{"formula": "corundum (Al₂O₃)", "case": "Ge replacing Al (GeAl), charge 0, spin 1/2, about C3 symmetry, nucleus: Al with 6 O at 1.86 to 1.97 Å, 2.75 Å from the atom with the most spin", "xc": "PBEsol on HSE06 geometries", "remark": "this charge is never the stable one; the isotropic part lacks core polarization", "isotropic ²⁷Al HFCC [MHz]": -3.51, "²⁷Al anisotropic hyperfine constant b (A∥ = a + 2b) [MHz]": 0.56}